Calculated properties

formula & system & method & remark & result \\
\hline
Ga-P bond oxidation in an aqueous medium with Cl$_2$ as the oxidizing agent (GaP represented by a Ga(OH)$_2$(H$_2$O)-PH$_2$ cluster) & 3 additional explicit water molecules, 1 M etchant, stepwise oxidation & LC-ωPBE-D3(BJ)/SMD//B3LYP-D4 & this method missed its lab check; rough, as its top isn't a saddle; the metal has fewer neighbors than in many solids, so may react far more easily than its film; the metal may hold too few waters; ωB97M-V's barriers on metals are below measured ones & Gibbs energy barrier at 25 °C (largest rise from the reactants or any minimum reached first) 10.7 kJ/mol; log10 of the Eyring rate per bond in s⁻¹ (25 °C, 1 mol/L of etchant) 10.9 \\
the aqueous cleavage of the Si-Si bond of SiH(SiH3)(OH)-SiH3 (a cluster model of silicon) by acid hydrolysis with H3O⁺ & 3 further explicit waters, etchant at 1 mol/L, associative path & PBE0-D3(BJ)/SMD//B3LYP-D4 & this method missed its lab check; probably too high, as the hydronium must stay beside the bond & Gibbs energy barrier at 25 °C (largest rise from the reactants or any minimum reached first) 150.6 kJ/mol; log10 of the Eyring rate per bond in s⁻¹ (25 °C, 1 mol/L of etchant) -13.6 \\
aqueous cleavage of the Si-O bond of SiF-O at a corner of the cube Si8O12, whose other corners bear H (a cluster model of SiO2) by water & associative reaction in pure water with 3 more waters included explicitly & ωB97M-V/C-PCM//B3LYP-D4 & this method missed its lab check & Gibbs energy barrier at 25 °C (largest rise from the reactants or any minimum reached first) 67.8 kJ/mol; log10 of the Eyring rate per bond in s⁻¹ (25 °C, in pure water) 0.9 \\
aqueous oxidation of the Si-Si bond of SiH(OH)-Si on an edge of a ten-atom cage cut from silicon and capped with H, as on a (100) face (a cluster model of silicon) by peracetic acid & with 3 more explicit water molecules and 1 mol dm⁻³ etchant, oxidation in more than one step, not the most favourable route found & LC-ωPBE-D3(BJ)/SMD//B3LYP-D4 & this method missed its lab check & Gibbs energy barrier at 25 °C (largest rise from the reactants or any minimum reached first) 114.5 kJ/mol \\
the aqueous cleavage of the Si-O bond of Si(OSiH3)2(CH3)-OSiH3 (a cluster model of a low-k organosilicate) by HF with H3O⁺ & 3 further explicit waters, etchant at 1 mol/L, its parts already together, direct path with no adduct & ωB97M-V/C-PCM//B3LYP-D4 & this method missed its lab check & Gibbs energy barrier at 25 °C (largest rise from the reactants or any minimum reached first) 94.8 kJ/mol; log10 of the Eyring rate per bond in s⁻¹ (25 °C, 1 mol/L of preassociated etchant) -3.8 \\
reaction of Si(NHSiH$_3$)$_2$(NH$_2$)-NH$_2$ (SiN cluster model) with liquid water to break the Si-N bond & 3 additional explicit water molecules, pure water, associative pathway, not the lowest one found & ωB97M-V/SMD//B3LYP-D4 & this method missed its lab check; ωB97M-V's Si-N barriers are far below those from measured etch rates & Gibbs energy barrier at 25 °C (largest rise from the reactants or any minimum reached first) 82.0 kJ/mol \\
the aqueous cleavage of the Si-Si bond of SiH(SiH3)2-SiH3 (a cluster model of silicon) by water (helped by F⁻) & 3 further explicit waters, etchant at 1 mol/L, associative path & DLPNO-CCSD(T)/CBS//B3LYP-D4 plus ωB97M-V/SMD solvation & this method missed its lab check & Gibbs energy barrier at 25 °C (largest rise from the reactants or any minimum reached first) 134.1 kJ/mol; log10 of the Eyring rate per bond in s⁻¹ (25 °C, 1 mol/L of etchant) -10.7 \\
attack of H$_3$PO$_4$(aq) that breaks the Si–N bond of Si(OH)$_3$-NH$_2$ (a cluster representing silicon nitride) & 3 additional explicit water molecules, 1 M etchant, associative mechanism & DLPNO-CCSD(T)/CBS//B3LYP-D4 plus ωB97M-V/SMD solvation & this method missed its lab check; ωB97M-V's Si-N barriers are far below those from measured etch rates & Gibbs energy barrier at 25 °C (largest rise from the reactants or any minimum reached first) 28.9 kJ/mol; log10 of the Eyring rate per bond in s⁻¹ (25 °C, 1 mol/L of etchant) 7.7 \\
oxidation of the Si-Si bond in the silicon cluster model SiH$_2$(OH)-Si(OH)$_3$ by H$_2$O$_2$ in aqueous solution & with 3 more explicit water molecules and 1 mol dm⁻³ etchant, oxidation in more than one step, not the most favourable route found & r2SCAN-D4/SMD//B3LYP-D4 & this method missed its lab check & Gibbs energy barrier at 25 °C (largest rise from the reactants or any minimum reached first) 56.5 kJ/mol \\
the aqueous cleavage of the B-O bond of [B(OH)3-OSiH3]⁻ (a cluster model of borosilicate glass) by HF2⁻ & 3 further explicit waters, etchant at 1 mol/L, dissociative path & LC-ωPBE-D3(BJ)/SMD//B3LYP-D4 & this method missed its lab check; continuum solvation is poor at so high a charge & Gibbs energy barrier at 25 °C (largest rise from the reactants or any minimum reached first) 47.4 kJ/mol; log10 of the Eyring rate per bond in s⁻¹ (25 °C, 1 mol/L of etchant) 4.5 \\
the aqueous cleavage of the Si-O bond of Si(SiH3)3-OH (a cluster model of silicon) by H3PO4 & 3 further explicit waters, etchant at 1 mol/L, direct path with no adduct & ωB97M-V/C-PCM//B3LYP-D4 & this method missed its lab check & Gibbs energy barrier at 25 °C (largest rise from the reactants or any minimum reached first) 62.6 kJ/mol; log10 of the Eyring rate per bond in s⁻¹ (25 °C, 1 mol/L of etchant) 1.8 \\
aqueous cleavage of the Ga-O bond of Ga(OH)2(H2O)-OIn(OH)2(H2O) (a cluster model of an oxide of In, Ga, Zn or Sn, such as IGZO or ITO) by HF with H3O⁺ & pathway with the new ligand coordinating to the metal first, 3 additional explicit waters, preformed etchant complex at 1 mol/L & ωB97M-V/SMD//B3LYP-D4 & this method missed its lab check; the metal has fewer neighbors than in many solids, so may react far more easily than its film; the metal may hold too few waters; ωB97M-V's barriers on metals are below measured ones; forms with a further bridge, which can be much lower, were left out & Gibbs energy barrier at 25 °C (largest rise from the reactants or any minimum reached first) 57.3 kJ/mol; log10 of the Eyring rate per bond in s⁻¹ (25 °C, 1 mol/L of preassociated etchant) 2.8 \\
aqueous cleavage of the Si-F bond of Si(OSiH3)(OH)2-F (a cluster model of fluorinated SiO2) by OH⁻ & 3 additional explicit water molecules, 1 M etchant, associative pathway, not the lowest path found & LC-ωPBE-D3(BJ)/SMD//B3LYP-D4 & this method missed its lab check & Gibbs energy barrier at 25 °C (largest rise from the reactants or any minimum reached first) 60.3 kJ/mol \\
OH⁻-induced splitting of the Si–N bond of the water-solvated silicon nitride cluster Si(NH$_2$)$_2$F-NHSiH$_3$ & 2 additional explicit water molecules, 1 M etchant, associative pathway, not the lowest path found & ωB97M-V/SMD//B3LYP-D4 & this method missed its lab check; ωB97M-V's Si-N barriers are far below those from measured etch rates & Gibbs energy barrier at 25 °C (largest rise from the reactants or any minimum reached first) 49.4 kJ/mol \\
the aqueous cleavage of the In-O bond of In(OH)2(H2O)-OIn(OH)2(H2O) (a cluster model of In2O3) by acetic acid & 3 further explicit waters, etchant at 1 mol/L, an alternative to the lowest path found, a path on which the metal first binds the new group & PBE0-D3(BJ)/SMD//B3LYP-D4 & this method missed its lab check; the metal has fewer neighbors than in many solids, so may react far more easily than its film; the metal may hold too few waters; ωB97M-V's barriers on metals are below measured ones; forms with a further bridge, which can be much lower, were left out & Gibbs energy barrier at 25 °C (largest rise from the reactants or any minimum reached first) 43.4 kJ/mol \\
hydrolysis of Si(OSiH$_3$)$_2$(OH)–OSiH$_3$ (a cluster mimicking SiO$_2$) at the Si–O bond promoted by H$_2$SO$_4$(aq) & microsolvated by 3 additional H2O, c(preassociated etchant) = 1 mol/L, associative path & ωB97M-V/C-PCM//B3LYP-D4 & this method missed its lab check & Gibbs energy barrier at 25 °C (largest rise from the reactants or any minimum reached first) 71.9 kJ/mol; log10 of the Eyring rate per bond in s⁻¹ (25 °C, 1 mol/L of preassociated etchant) 0.2 \\
the aqueous cleavage of the Ge-Si bond of GeH(OH)2-SiH3 (a cluster model of SiGe) by HF2⁻ & 3 further explicit waters, etchant at 1 mol/L, an alternative to the lowest path found, associative path & PBE0-D3(BJ)/SMD//B3LYP-D4 & this method missed its lab check; ωB97M-V's barriers for Ge and SiGe are far above those from measured etch rates & Gibbs energy barrier at 25 °C (largest rise from the reactants or any minimum reached first) 140.8 kJ/mol \\
Si–Ge bond cleavage in SiF$_3$-GeH$_3$ (a cluster model of SiGe) by OH⁻ in aqueous solution & 3 additional explicit water molecules, 1 M etchant, associative mechanism & r2SCAN-D4/SMD//B3LYP-D4 & this method missed its lab check; ωB97M-V's barriers for Ge and SiGe are far above those from measured etch rates & Gibbs energy barrier at 25 °C (largest rise from the reactants or any minimum reached first) 46.8 kJ/mol; log10 of the Eyring rate per bond in s⁻¹ (25 °C, 1 mol/L of etchant) 4.6 \\
aqueous cleavage of the Si-H bond of Si(OSiH3)2(SiH3)-H (a cluster model of silicon's native oxide) by F⁻ & 3 additional explicit water molecules, 1 M etchant, associative mechanism & ωB97M-V/SMD//B3LYP-D4 & this method missed its lab check & Gibbs energy barrier at 25 °C (largest rise from the reactants or any minimum reached first) 71.4 kJ/mol; log10 of the Eyring rate per bond in s⁻¹ (25 °C, 1 mol/L of etchant) 0.3; log10 of the second-order Eyring rate constant per bond in L mol⁻¹ s⁻¹ (25 °C, dilute limit) 0.3 \\
NH$_2$O⁻-induced splitting of the Si–N bond of the water-solvated silicon nitride cluster Si(NH$_2$)$_2$(OH)-NHSiH$_3$ & 3 additional explicit water molecules, 1 M etchant, associative mechanism & ωB97M-V/SMD//B3LYP-D4 & this method missed its lab check; ωB97M-V's Si-N barriers are far below those from measured etch rates & Gibbs energy barrier at 25 °C (largest rise from the reactants or any minimum reached first) 59.9 kJ/mol; log10 of the Eyring rate per bond in s⁻¹ (25 °C, 1 mol/L of etchant) 2.3; log10 of the second-order Eyring rate constant per bond in L mol⁻¹ s⁻¹ (25 °C, dilute limit) 4.2 \\
aqueous oxidation of the Si-H bond of Si(SiH3)3-H (a cluster model of silicon) by peracetic acid with HF & 3 extra explicit H2O, preassociated etchant at 1 mol/L, concerted oxidation & r2SCAN-D4/SMD//B3LYP-D4 & this method missed its lab check; B3LYP-D4 and ωB97M-V disagree, so the saddle may be misplaced & Gibbs energy barrier at 25 °C (largest rise from the reactants or any minimum reached first) 74.8 kJ/mol; log10 of the Eyring rate per bond in s⁻¹ (25 °C, 1 mol/L of preassociated etchant) -0.3 \\
the aqueous cleavage of the Si-Si bond of SiH2-Si on an edge of a ten-atom cage cut from silicon and capped with H, as on a (100) face (a cluster model of silicon) by HF & 3 further explicit waters, etchant at 1 mol/L, direct path with no adduct & ωB97M-V/SMD//B3LYP-D4 & this method missed its lab check & Gibbs energy barrier at 25 °C (largest rise from the reactants or any minimum reached first) 108.4 kJ/mol; log10 of the Eyring rate per bond in s⁻¹ (25 °C, 1 mol/L of etchant) -6.2; log10 of the second-order Eyring rate constant per bond in L mol⁻¹ s⁻¹ (25 °C, dilute limit) -6.2 \\
solution-phase oxidation by HO$_2$⁻ of the Si–Ge linkage in SiH(GeH$_3$)(OH)–GeH$_3$ (a cluster mimicking SiGe, with water as solvent) & 3 additional explicit water molecules, 1 M etchant, stepwise oxidation & LC-ωPBE-D3(BJ)/SMD//B3LYP-D4 & this method missed its lab check; ωB97M-V's barriers for Ge and SiGe are far above those from measured etch rates & Gibbs energy barrier at 25 °C (largest rise from the reactants or any minimum reached first) 54.3 kJ/mol; log10 of the Eyring rate per bond in s⁻¹ (25 °C, 1 mol/L of etchant) 3.3 \\
aqueous Si(SiH$_3$)$_3$-H + OH⁻ reaction (Si-H cleavage, Si cluster model) & 3 additional explicit water molecules, 1 M etchant, associative mechanism & ωB97M-V/C-PCM//B3LYP-D4 & this method missed its lab check & Gibbs energy barrier at 25 °C (largest rise from the reactants or any minimum reached first) 76.8 kJ/mol; log10 of the Eyring rate per bond in s⁻¹ (25 °C, 1 mol/L of etchant) -0.7 \\
aqueous cleavage of the Si-Si bond of SiH2(OH)-SiH2BH3⁻ (a cluster model of boron-doped silicon) by HF & 3 additional explicit water molecules, 1 M etchant, associative mechanism & ωB97M-V/C-PCM//B3LYP-D4 & this method missed its lab check & Gibbs energy barrier at 25 °C (largest rise from the reactants or any minimum reached first) 140.2 kJ/mol; log10 of the Eyring rate per bond in s⁻¹ (25 °C, 1 mol/L of etchant) -11.8 \\
the aqueous cleavage of the Si-O bond of Si(OSiH3)2(OH)-OSiH3 (a cluster model of SiO2) by HF & 3 further explicit waters, etchant at 1 mol/L, associative path & LC-ωPBE-D3(BJ)/SMD//B3LYP-D4 & this method missed its lab check & Gibbs energy barrier at 25 °C (largest rise from the reactants or any minimum reached first) 62.5 kJ/mol; log10 of the Eyring rate per bond in s⁻¹ (25 °C, 1 mol/L of etchant) 1.9 \\
Si–N bond cleavage in Si(NH$_2$)$_3$-N(CH$_3$)SiH$_3$ (a cluster model of SiCN) by HF$_2$⁻ in aqueous solution & 3 additional explicit water molecules, 1 M etchant, associative mechanism & ωB97M-V/SMD//B3LYP-D4 & this method missed its lab check; probably overstates the barrier, as another protonated group would leave first; ωB97M-V's Si-N barriers are far below those from measured etch rates & Gibbs energy barrier at 25 °C (largest rise from the reactants or any minimum reached first) 62.5 kJ/mol; log10 of the Eyring rate per bond in s⁻¹ (25 °C, 1 mol/L of etchant) 1.8; log10 of the second-order Eyring rate constant per bond in L mol⁻¹ s⁻¹ (25 °C, dilute limit) 5.2 \\
solution-phase oxidation by HO$_2$⁻ of the Ge–Si linkage in Ge(GeH$_3$)$_2$(OH)–SiH$_3$ (a cluster mimicking SiGe, with water as solvent) & 3 additional explicit water molecules, 1 M etchant, stepwise oxidation & LC-ωPBE-D3(BJ)/SMD//B3LYP-D4 & this method missed its lab check; a lower path may exist; ωB97M-V's barriers for Ge and SiGe are far above those from measured etch rates & Gibbs energy barrier at 25 °C (largest rise from the reactants or any minimum reached first) 54.1 kJ/mol; log10 of the Eyring rate per bond in s⁻¹ (25 °C, 1 mol/L of etchant) 3.3 \\
attack of NH$_3$(aq) that breaks the Si–N bond of Si(NH$_2$)$_2$(OH)-NHSiH$_3$ (a cluster representing silicon nitride) & 3 additional explicit water molecules, 1 M etchant, associative pathway, not the lowest path found & r2SCAN-D4/SMD//B3LYP-D4 & this method missed its lab check; ωB97M-V's Si-N barriers are far below those from measured etch rates & Gibbs energy barrier at 25 °C (largest rise from the reactants or any minimum reached first) 91.6 kJ/mol \\
the aqueous cleavage of the Si-O bond of Si(OSi(OH)3)(OH)2-OSi(OH)3 (a cluster model of SiO2) by H3PO4 & 3 further explicit waters, etchant at 1 mol/L, an alternative to the lowest path found, associative path & PBE0-D3(BJ)/SMD//B3LYP-D4 & this method missed its lab check & Gibbs energy barrier at 25 °C (largest rise from the reactants or any minimum reached first) 61.1 kJ/mol \\
the aqueous cleavage of the Si-O bond of Si(OSiH3)2(CH3)-OSiH3 (a cluster model of a low-k organosilicate) by NH2O⁻ & 3 further explicit waters, etchant at 1 mol/L, associative path & ωB97M-V/SMD//B3LYP-D4 & this method missed its lab check & Gibbs energy barrier at 25 °C (largest rise from the reactants or any minimum reached first) 42.8 kJ/mol; log10 of the Eyring rate per bond in s⁻¹ (25 °C, 1 mol/L of etchant) 5.3; log10 of the second-order Eyring rate constant per bond in L mol⁻¹ s⁻¹ (25 °C, dilute limit) 5.3 \\
the aqueous oxidation of the Ge-H bond of GeH(GeH3)2-H (a cluster model of germanium) by H2O2 & no further explicit waters, etchant at 1 mol/L, one-step oxidation & ωB97M-V/C-PCM//B3LYP-D4 & this method missed its lab check; a closed shell was kept, though an open one is lower; B3LYP-D4 and ωB97M-V disagree, so the saddle may be misplaced; probably too high, as this functional overestimates saddles with a long O-O bond; ωB97M-V's barriers for Ge and SiGe are far above those from measured etch rates & Gibbs energy barrier at 25 °C (largest rise from the reactants or any minimum reached first) 171.0 kJ/mol; log10 of the Eyring rate per bond in s⁻¹ (25 °C, 1 mol/L of etchant) -17.2 \\